First-principles data

Task: estimate the r2SCAN+rVV10 result for Ba$_2$Sb (P6$_3$/mmc).
Answer: formation energy per atom -1.00 eV atom⁻¹

Task: estimate the DFT (r2SCAN) result for In$_2$BP$_3$O$_{12}$ (P6$_3$/m).
Answer: formation energy per atom -2.32 eV atom⁻¹

Task: estimate the PBEsol result for Si: silicon with 1 Ge and 1 Sb added, and 3 Si removed, in charge state −1, structure 1d2239.
Answer: energy relative to the initial configuration -0.79 eV

Q: What does r2SCAN+rVV10 give for ReBiPbO$_7$ (P-3)?
A: The V/N is 16.8 A^3/atom.

Task: estimate the DFT (r2SCAN) result for PuNpO$_6$ (P-1).
Answer: formation energy per atom -2.78 eV atom⁻¹

Q: What does r2SCAN+rVV10 give for the (001) surface of Li2PbZnO4 (I-42m)?
A: The ionization potential (semilocal DFT) is 4.62 eV and the electron affinity E$_{ea}$ calculated with a semilocal XC functional is 3.46 eV.

Task: estimate the hybrid DFT (HSE06) result for AlTeI (Pnnm).
Answer: computed bandgap energy 3.06 eV

Q: What does DD-RSH-CAM with spin-orbit coupling give for MgICl (P-3m1)?
A: The computed DD-RSH-CAM E$_g$(min. direct) − E$_g$(fundamental) is 0.00 eV.

Task: estimate the r2SCAN+rVV10 result for rhombohedral TiBaO$_3$.
Answer: net magnetic moment μ 0.00 μ_B/atom

Task: estimate the DFT (r2SCAN) result for the (110) facet of Ga$_4$Mo (Im-3m).
Answer: surface energy σ 1.30 J/m²

Task: estimate the DFT (r2SCAN) result for AlNb$_2$GeSb$_2$ (Amm2).
Answer: net magnetic moment μ 0.00 μ_B/atom

Task: estimate the DFT-PBE result for SnLa$_3$ (I4/mmm).
Answer: net magnetic moment μ 0.00 μ_B/atom